DFT results

orthorhombic ytterbium bromide (YbBr2) (space group Pnnm, No. 58), (010) face, 10.1-Å-thick slab | r2SCAN meta-GGA | specific surface energy: 0.30 J m⁻²
Sc2Ga3AlN6 (space group C2/m), (100) surface, 9.1 Å film | HISS+SOC | electron affinity: 2.24 eV
rhombohedral Y3Pd2Al7 intermetallic (space group R-3m, No. 166), Si_Al defect (6-fold site), 3.57% Si substitution | r2SCAN meta-GGA | cell parameter a: 5.481 Å | lattice constant c: 25.90 Å | mean dopant–neighbour distance over the 6 closest atoms: 2.781 Å | ΔV_atom/V_atom: -0.518 %
hexagonal VAl5 intermetallic (space group P6322, No. 182) | DFT-LDA | magnetic moment: 0.06 μB per atom
TmPtP (space group P-6m2) | LDA+U | density of states within about 0.2 eV of the Fermi energy: 1.440 states/eV per atom | average vF: 1.931 10⁵ m/s | spin polarization near the Fermi level: -70.67 % | maximum local spin moment: 1.238 Bohr magnetons
rhombohedral SrPt4Ga2Al intermetallic (space group R-3m, No. 166) | r2SCAN+SOC | density of states within about 0.4 eV of the Fermi energy: 0.356 states/eV per atom
hafnium zirconium cobalt arsenide (HfZrCoAs), (100) slab, approximately 10 Å thick, indexed in the ordered unit cell, with P on the outermost As sites | PBEsol+DMFT | maximum long-time d-shell magnetic moment in the paramagnetic phase: 0.111 Bohr magnetons | maximum equal-time d-shell moment: 1.435 Bohr magnetons | quasiparticle mass renormalization: 1.074
tetragonal La2Au3Ga5 intermetallic (space group P-4m2, No. 115), V_Ga[0] defect (site 2 of 4), 30-atom host supercell | r2SCAN+D3(BJ) | density of states within about 0.4 eV of the Fermi energy: 0.453 states/eV per atom
tetragonal palladium cadmium phosphide (Pd5CdP) (space group P4/mmm, No. 123), As_P defect, substitution level 1/4 | r2SCAN meta-GGA | substitution energy: 0.58 eV
orthorhombic ordered Sn1.5Ge1.5N4 (space group Imm2, No. 44) | r2SCAN meta-GGA (remark: doubtful: two programs disagree under PBEsol) | formation energy from the elements: 0.10 eV atom⁻¹
orthorhombic Ti4Al intermetallic (space group Imma, No. 74), (100) face, 6.6-Å-thick slab | DFT (PBEsol) | density of states within about 0.2 eV of the Fermi energy: 1.655 states/eV per atom
trigonal palladium silicide (Pd2Si) (space group P31m, No. 157), Sc_Pd defect (4-fold site), substitution level 1/18 | DFT (PBEsol) | substitution energy: 0.70 eV